{"formula": "H_i in a melt-quenched a-InGaZnO4 model, dT/dt = -3 K/ps during the quench", "case": "simulation cell of 168 atoms, sample ID 3", "xc": "HISS + transition-state theory with r2SCAN prefactors", "remark": "a learned potential made the glass; the activation energy is too high, to judge by measurements", "log10 of the defect's diffusivity in cm²/s (charge +1, at 100 °C)": -17.6, "log10 of the defect's diffusivity in cm²/s (charge +1, at 200 °C)": -14.3, "log10 of the defect's diffusivity in cm²/s (charge +1, at 300 °C)": -12.1, "log10 of the defect's diffusivity in cm²/s (charge +1, at 400 °C)": -10.6}
{"formula": "H interstitial in an amorphous In-Zn mixed oxide (In:Zn = 5:1 by moles of metal)", "case": "simulation cell of 174 atoms, sample ID 3", "xc": "HSE06 + transition-state theory with r2SCAN prefactors", "remark": "a learned potential made the glass; the activation energy is too high, to judge by measurements; corrected for the glass's own relaxation", "log10 of the defect's diffusivity in cm²/s (charge +1, at 100 °C)": -15.6, "log10 of the defect's diffusivity in cm²/s (charge +1, at 200 °C)": -12.6, "log10 of the defect's diffusivity in cm²/s (charge +1, at 300 °C)": -10.7, "log10 of the defect's diffusivity in cm²/s (charge +1, at 400 °C)": -9.3}
{"formula": "hydrogen interstitial defect in amorphous In-Ga-Zn oxide of metal composition In:Ga:Zn = 1:1:4", "case": "sample-averaged value", "xc": "DD-PBE0 + transition-state theory with r2SCAN prefactors", "remark": "a learned potential made the glass; the activation energy is too high, to judge by measurements", "log10 of the defect's diffusivity in cm²/s (charge +1, at 100 °C)": -17.2, "log10 of the defect's diffusivity in cm²/s (charge +1, at 200 °C)": -13.7, "log10 of the defect's diffusivity in cm²/s (charge +1, at 300 °C)": -11.5, "log10 of the defect's diffusivity in cm²/s (charge +1, at 400 °C)": -10.0}
{"formula": "interstitial H in amorphous In-Ga-Zn oxide (In:Ga:Zn = 2:1:3)", "case": "mean over samples", "xc": "HSE06 + transition-state theory with r2SCAN prefactors", "remark": "a learned potential made the glass; the activation energy is too high, to judge by measurements", "log10 of the defect's diffusivity in cm²/s (charge +1, at 100 °C)": -18.8, "log10 of the defect's diffusivity in cm²/s (charge +1, at 200 °C)": -15.1, "log10 of the defect's diffusivity in cm²/s (charge +1, at 300 °C)": -12.7, "log10 of the defect's diffusivity in cm²/s (charge +1, at 400 °C)": -11.0}
{"formula": "oxygen vacancy (V_O) in amorphous indium gallium zinc oxide with In:Ga:Zn = 1:1:2", "case": "simulation cell of 162 atoms, sample ID 3", "xc": "r2SCAN + transition-state theory", "remark": "a learned potential made the glass; not checked against measurements", "log10 of the defect's diffusivity in cm²/s (at 100 °C, Fermi level at the conduction band minimum, with trapping at charge 0)": -18.6, "log10 of the defect's diffusivity in cm²/s (at 200 °C, Fermi level at the conduction band minimum, with trapping at charge 0)": -14.7, "log10 of the defect's diffusivity in cm²/s (at 300 °C, Fermi level at the conduction band minimum, with trapping at charge 0)": -12.3, "log10 of the defect's diffusivity in cm²/s (at 400 °C, Fermi level at the conduction band minimum, with trapping at charge 0)": -10.7}
{"formula": "oxygen vacancy (V_O) in amorphous indium gallium zinc oxide with In:Ga:Zn = 2:1:1", "case": "simulation cell of 171 atoms, sample ID 5", "xc": "DD-PBE0 + transition-state theory with r2SCAN prefactors", "remark": "a learned potential made the glass; not checked against measurements", "log10 of the defect's diffusivity in cm²/s (at 100 °C, Fermi level at the conduction band minimum, with trapping at charge 0)": -33.0, "log10 of the defect's diffusivity in cm²/s (at 200 °C, Fermi level at the conduction band minimum, with trapping at charge 0)": -26.2, "log10 of the defect's diffusivity in cm²/s (at 300 °C, Fermi level at the conduction band minimum, with trapping at charge 0)": -21.7, "log10 of the defect's diffusivity in cm²/s (at 400 °C, Fermi level at the conduction band minimum, with trapping at charge 0)": -18.6}
{"formula": "oxygen vacancy (V_O) in amorphous indium gallium zinc oxide with In:Ga:Zn = 3:1:2", "case": "simulation cell of 168 atoms, sample ID 3", "xc": "r2SCAN + transition-state theory", "remark": "a learned potential made the glass; not checked against measurements; corrected for the glass's own relaxation", "log10 of the defect's diffusivity in cm²/s (charge +2, at 100 °C)": -18.8, "log10 of the defect's diffusivity in cm²/s (charge +2, at 200 °C)": -15.1, "log10 of the defect's diffusivity in cm²/s (charge +2, at 300 °C)": -12.7, "log10 of the defect's diffusivity in cm²/s (charge +2, at 400 °C)": -11.1}
{"formula": "hydrogen interstitial defect in amorphous In-Ga-Zn oxide of metal composition In:Ga:Zn = 1:2:1", "case": "simulation cell of 171 atoms, sample ID 8", "xc": "HSE06 (relaxed in HSE06) + transition-state theory with r2SCAN prefactors", "remark": "a learned potential made the glass; the activation energy is too high, to judge by measurements", "log10 of the defect's diffusivity in cm²/s (charge +1, at 100 °C)": -23.3, "log10 of the defect's diffusivity in cm²/s (charge +1, at 200 °C)": -18.6, "log10 of the defect's diffusivity in cm²/s (charge +1, at 300 °C)": -15.5, "log10 of the defect's diffusivity in cm²/s (charge +1, at 400 °C)": -13.3}
{"formula": "V_O in a-In-Ga-O (In:Ga = 1:2)", "case": "simulation cell of 180 atoms, sample ID 3", "xc": "HSE06 (relaxed in HSE06) + transition-state theory with r2SCAN prefactors", "remark": "a learned potential made the glass; not checked against measurements", "log10 of the defect's diffusivity in cm²/s (at 100 °C, Fermi level at the conduction band minimum, with trapping at charge 0)": -14.7, "log10 of the defect's diffusivity in cm²/s (at 200 °C, Fermi level at the conduction band minimum, with trapping at charge 0)": -11.8, "log10 of the defect's diffusivity in cm²/s (at 300 °C, Fermi level at the conduction band minimum, with trapping at charge 0)": -10.0, "log10 of the defect's diffusivity in cm²/s (at 400 °C, Fermi level at the conduction band minimum, with trapping at charge 0)": -8.8}
{"formula": "oxygen vacancy (V_O) in amorphous indium gallium zinc oxide with In:Ga:Zn = 1:3:2", "case": "simulation cell of 168 atoms, sample ID 5", "xc": "DD-PBE0 + transition-state theory with r2SCAN prefactors", "remark": "a learned potential made the glass; not checked against measurements", "log10 of the defect's diffusivity in cm²/s (charge +2, at 100 °C)": -23.7, "log10 of the defect's diffusivity in cm²/s (charge +2, at 200 °C)": -18.8, "log10 of the defect's diffusivity in cm²/s (charge +2, at 300 °C)": -15.7, "log10 of the defect's diffusivity in cm²/s (charge +2, at 400 °C)": -13.4}
{"formula": "H interstitial in an amorphous Ga-Zn mixed oxide (Ga:Zn = 5:1 by moles of metal)", "case": "simulation cell of 174 atoms, sample ID 1", "xc": "HSE06 + transition-state theory with r2SCAN prefactors", "remark": "a learned potential made the glass; the activation energy is too high, to judge by measurements", "log10 of the defect's diffusivity in cm²/s (charge +1, at 100 °C)": -19.9, "log10 of the defect's diffusivity in cm²/s (charge +1, at 200 °C)": -16.1, "log10 of the defect's diffusivity in cm²/s (charge +1, at 300 °C)": -13.5, "log10 of the defect's diffusivity in cm²/s (charge +1, at 400 °C)": -11.7}
{"formula": "oxygen vacancy (V_O) in amorphous indium gallium zinc oxide with In:Ga:Zn = 4:1:1", "case": "simulation cell of 174 atoms, sample ID 7", "xc": "HISS + transition-state theory with r2SCAN prefactors", "remark": "a learned potential made the glass; not checked against measurements", "log10 of the defect's diffusivity in cm²/s (charge +2, at 100 °C)": -24.6, "log10 of the defect's diffusivity in cm²/s (charge +2, at 200 °C)": -19.8, "log10 of the defect's diffusivity in cm²/s (charge +2, at 300 °C)": -16.6, "log10 of the defect's diffusivity in cm²/s (charge +2, at 400 °C)": -14.4}